We ran PBE on the LiNbO3-type OsLiO₃ (11-20) surface [No. 161] (7.6 Å thin film) and found that its density of states within about 0.2 eV of the Fermi level is 0.427 states/eV per atom. We ran PBE on YPbPS [P4/mmm] and found that its density of states within about 0.2 eV of the Fermi level is 0.057 states/eV per atom. When NbTiZrN₃ [No. 44] is calculated with PBEsol, the density of states within about 0.2 eV of the Fermi level is 0.393 states/eV per atom. We ran LDA+SOC on AlB2-type TaB₂ and found that its density of states within about 0.2 eV of the Fermi level is 0.320 states/eV per atom and its mean Fermi velocity is 8.761 10⁵ m/s. When Zn₂Cu₃ [No. 71] is calculated with PBE, the density of states within about 0.2 eV of the Fermi level is 0.280 states/eV per atom. We ran revPBE on the BiIn (001) surface [No. 129] (9.8 Å thin film) (remark: doubtful) and found that its density of states within about 0.2 eV of the Fermi level is 0.316 states/eV per atom. When the rock-salt ZrN (001) surface [No. 225] (13.7 Å thin film) is calculated with r2SCAN, the density of states within about 0.2 eV of the Fermi level is 0.298 states/eV per atom. We ran PBE on the MoTaN₂ (10-10) surface [No. 164] (9.9 Å thin film) and found that its density of states within about 0.2 eV of the Fermi level is 0.397 states/eV per atom. When the (100) surface of TiNbCu2 [P2/m] (14.4 Å film) is calculated with r2SCAN, the density of states within about 0.2 eV of the Fermi level is 0.906 states/eV per atom. We ran PBE on the AlCoRu (100) surface [No. 107] (7.1 Å thin film) and found that its density of states within about 0.2 eV of the Fermi level is 0.933 states/eV per atom, its spin polarisation near the Fermi level is -17.03 % and its largest spin moment on one atom is 1.502 μB. We ran PBE+D3(BJ) on PdPtS₄ [No. 10] and found that its density of states within about 0.2 eV of the Fermi level is 0.226 states/eV per atom. When CuAl₂ [No. 10] is calculated with LDA, the density of states within about 0.2 eV of the Fermi level is 0.280 states/eV per atom.